We ran r2SCAN meta-GGA on tetragonal AlFe<sub>5</sub>Ti<sub>4</sub> [P4/mmm] and found that its mean density of states in a window of roughly ±0.4 eV centred on E<sub>F</sub> is 0.479 states/eV per atom.
We ran HISS on a (11-20)-oriented rhombohedral CuNiBa<sub>2</sub> surface [R3m] (8.6-Å-thick slab) and found that its mean density of states in a window of roughly ±0.2 eV centred on E<sub>F</sub> is 0.637 states/eV per atom.
When WFePt2 [I4/mmm] is calculated with MACE-MPA-0 (machine-learned potential), the min. optical phonon freq. at Γ (imag. as negative) is 111.0 cm-1.
We ran r2SCAN meta-GGA on a Ge-on-Al substitution (Ge<sub>Al</sub>) in tetragonal AlTlAg<sub>2</sub>S<sub>4</sub> [I-4] (1 out of 4) and found that its substitution energy is 2.8 eV.